First-principles data

According to LDA, TiAl3-type Pd$_{3}$In [I4/mmm] (uniaxial strain ε = -1.5% along [100]) has an electronic density of states near the Fermi level (within about 0.2 eV) of 0.477 states/eV per atom and an average v$_{F}$ of 5.591 10⁵ m/s.

At the r2SCAN level, Zr3IrCoNiAl3 [P-6] shows an electronic density of states near the Fermi level (within about 0.2 eV) of 0.479 states/eV per atom.

According to LAK, monoclinic Ti$_{2}$Ta$_{2}$Nb$_{2}$C$_{3}$ [C2/m] ((001)-plane biaxial strain: +1.5%) has an electronic density of states near the Fermi level (within about 0.2 eV) of 0.472 states/eV per atom.

At the PBEsol level, tetragonal CoPt$_{5}$ [P4/mmm] shows an electronic density of states near the Fermi level (within about 0.2 eV) of 1.464 states/eV per atom, a spin polarization P close to the Fermi level of -7.84 %, a Voigt–Reuss–Hill shear modulus of 85.66 GPa, a modulus of elasticity (Hill average) of 232.8 GPa, a C$_{11}$ of 454.5 GPa and a C$_{12}$ of 165.1 GPa.

At the mBEEF level, MgHf3N4 [I4/mmm] (+2.25% uniaxial strain along [001]) shows an electronic density of states near the Fermi level (within about 0.2 eV) of 0.188 states/eV per atom, an energy difference ΔE with respect to the unstrained lattice of 7.522 meV per atom and a uniaxial stress σ (positive in tension) of 9.551 GPa.

At the LDA level, Na2WBr6 [Fm-3m, No. 225] shows an electronic density of states near the Fermi level (within about 0.2 eV) of 0.810 states/eV per atom.

According to HSE06, B1 cadmium(II) telluride ((111)-plane biaxial strain: -1.5%) has an electronic density of states near the Fermi level (within about 0.2 eV) of 0.306 states/eV per atom, an average v$_{F}$ of 5.447 10⁵ m/s, an energy difference ΔE with respect to the unstrained lattice of 2.854 meV per atom and a mean in-plane stress σ$_{∥}$ (positive = tensile) of -1.248 GPa.

At the PBEsol level, cubic Tl$_{4}$MoS$_{4}$ [P$\bar{4}$3m] shows an electronic density of states near the Fermi level (within about 0.2 eV) of 0.595 states/eV per atom and a spin polarization P close to the Fermi level of 2.37 %.